Simulation summary

1. cubic cobalt monoaluminide (CoAl) (space group Pm-3m, no. 221), in tension along [100], other stresses relaxed: DFT-r2SCAN (remark: run without spin, though a magnetic state lies lower at the highest stress; past the first instability in r2SCAN) min. phonon freq. (27.5% tensile strain, small-supercell q-points, excl. Γ acoustic modes, imaginary if < 0) -0.97 THz, min. phonon freq. (30% tensile strain, small-supercell q-points, excl. Γ acoustic modes, imaginary if < 0) -1.61 THz, min. phonon freq. (35% tensile strain, small-supercell q-points, excl. Γ acoustic modes, imaginary if < 0) -2.42 THz, min. phonon freq. (55% tensile strain, small-supercell q-points, excl. Γ acoustic modes, imaginary if < 0) -5.28 THz
2. cubic aluminium arsenide (AlAs) (space group F-43m, no. 216), in compression along [111], other stresses relaxed: DFT-r2SCAN (remark: past the first instability in r2SCAN) lowest normal-mode frequency of a small supercell at 20% compression strain (center-of-mass translations omitted, negative for an unstable mode) -2.64 THz